Q: What does hybrid DFT (HSE06) give for PaSe2S (P21/m)?
A: The calculated bandgap energy is 0.00 eV.

Task: estimate the hybrid DFT (HSE06) result for CrO4Pt (I4_1md).
Answer: calculated bandgap energy 0.00 eV